DFT results

r2SCAN with the gap of HSE06, with independent particles gives Na2AuBi (space group Cmcm) an imaginary refractive index k of the film at 193 nm of 1.59 and a film n at 193 nm of 1.09.
r2SCAN, with independent particles gives Hf₄ZrN₆ (space group Cmcm) an imaginary refractive index k of the film at 193 nm of 1.57, a film n at 193 nm of 2.66 and a layer thickness d (OD = 3, λ = 193 nm) of 65 nm.
r2SCAN with the gap of HSE06, with independent particles predicts that GeAs₂Se₄ (space group R3̄m) has an imaginary refractive index k of the film at 193 nm of 1.67 and a film n at 193 nm of 0.82.
r2SCAN, with independent particles gives Ni₃Se₈ (space group R3̄) an imaginary refractive index k of the film at 193 nm of 1.49 and a film n at 193 nm of 1.95.
r2SCAN, with independent particles predicts that Ca₆In₂O (space group Fm3̄m) has an imaginary refractive index k of the film at 193 nm of 1.45 and a film n at 193 nm of 0.83.
r2SCAN, with independent particles predicts that LaPdSn₃ (space group Cmmm) has an imaginary refractive index k of the film at 193 nm of 2.16, a film n at 193 nm of 1.16 and a layer thickness d (OD = 3, λ = 193 nm) of 52 nm.
r2SCAN, with independent particles gives MoIr₇ (space group Fm3̄m) an imaginary refractive index k of the film at 193 nm of 2.24, a film n at 193 nm of 0.92 and a layer thickness d (OD = 3, λ = 193 nm) of 51 nm.
r2SCAN, with independent particles predicts that Sc₆Mg₂N (space group Fm3̄m) has an imaginary refractive index k of the film at 193 nm of 1.81, a film n at 193 nm of 1.22 and a layer thickness d (OD = 3, λ = 193 nm) of 61 nm.
r2SCAN with the gap of HSE06, with independent particles gives GaSbO₄ (space group Cmmm) an imaginary refractive index k of the film at 193 nm of 0.32 and a film n at 193 nm of 2.15.
r2SCAN with the gap of HSE06, with independent particles predicts that Ca₃In₄O₉ (space group Cmm2) has an imaginary refractive index k of the film at 193 nm of 0.43 and a film n at 193 nm of 1.91.
r2SCAN with the gap of HSE06, with independent particles gives Nd6IrO12 (space group R-3) an imaginary refractive index k of the film at 193 nm of 0.58 and a film n at 193 nm of 2.60.
r2SCAN with the gap of HSE06, with independent particles predicts that Pr₂MgFeO₆ (space group C2/m) has an imaginary refractive index k of the film at 193 nm of 0.65 and a film n at 193 nm of 2.06.
r2SCAN, with independent particles predicts that CuAl (space group Pm3̄m) has an imaginary refractive index k of the film at 193 nm of 2.13 and a film n at 193 nm of 1.03.
r2SCAN+rVV10 with the gap of HSE06, with independent particles gives SrGa₂Te₄ (space group Cccm) an imaginary refractive index k of the film at 193 nm of 2.49 and a film n at 193 nm of 1.76.
r2SCAN with the gap of HSE06, with independent particles predicts that GdGaO3 (space group Pnma) has an imaginary refractive index k of the film at 193 nm of 0.46 and a film n at 193 nm of 2.58.
r2SCAN with the gap of HSE06, with independent particles gives Pr₆Ga₁₁NbO₂₈ (space group C2) an imaginary refractive index k of the film at 193 nm of 0.36 and a film n at 193 nm of 2.26.
r2SCAN with the gap of HSE06, with independent particles predicts that α-Gd₂Si₂O₇ has an imaginary refractive index k of the film at 193 nm of 0.00 and a film n at 193 nm of 2.00.
r2SCAN, with independent particles predicts that La6Pt4Bi (space group Cmcm) has an imaginary refractive index k of the film at 193 nm of 1.84, a film n at 193 nm of 1.07 and a layer thickness d (OD = 3, λ = 193 nm) of 61 nm.
r2SCAN+U with the gap of HSE06, with independent particles predicts that CaCuGe2O6 (space group C2/c) has an imaginary refractive index k of the film at 193 nm of 0.34 and a film n at 193 nm of 2.08.
r2SCAN, with independent particles predicts that Nd4OsIn (space group F-43m) has an imaginary refractive index k of the film at 193 nm of 2.08, a film n at 193 nm of 0.89 and a layer thickness d (OD = 3, λ = 193 nm) of 55 nm.
r2SCAN, with independent particles predicts that UTi3Tc4 (space group Pmmm) has an imaginary refractive index k of the film at 193 nm of 2.94 and a film n at 193 nm of 1.18.
r2SCAN, with independent particles gives Th₂PbC (space group R3̄m) an imaginary refractive index k of the film at 193 nm of 1.69, a film n at 193 nm of 1.34 and a layer thickness d (OD = 3, λ = 193 nm) of 65 nm.
r2SCAN, with independent particles gives Sc₆Ir₂O (space group P2₁/c) an imaginary refractive index k of the film at 193 nm of 1.99, a film n at 193 nm of 1.40 and a layer thickness d (OD = 3, λ = 193 nm) of 55 nm.
r2SCAN, with independent particles predicts that Nd₁₁Rh₄Cd₉ (space group Cmmm) has an imaginary refractive index k of the film at 193 nm of 1.88, a film n at 193 nm of 1.01 and a layer thickness d (OD = 3, λ = 193 nm) of 60 nm.